We ran DFT (r2SCAN) on triclinic Au₂HfO₅ in P1 and found that its volume is 13 A^3/atom.